Calculated properties

Cs<sub>4</sub>PtTe [Pmn2<sub>1</sub>, orthorhombic] by r2SCAN+rVV10 -> total magnetic moment per atom 0.00 Bohr magnetons per atom